Calculated properties

Formula  System  Functional  Remark  Oxygen-17 quadrupolar coupling C_Q [MHz]  Electric-field-gradient (EFG) asymmetry η
amorphous InGaZnO4 generated with a cooling rate of 270 K/ps  O atom (bonded to 1 In and 3 Zn; 2.56 Å from the defect) at an O vacancy (charge +2; the missing O was bonded to 1 In, 2 Ga and 1 Zn; nearest metals Ga at 2.1 Å, In at 2.2 Å, Ga at 2.3 Å, Zn at 2.4 Å and Ga at 3.6 Å)  r²SCAN  such values missed their lab check; a learned potential made the glass  2.12  0.29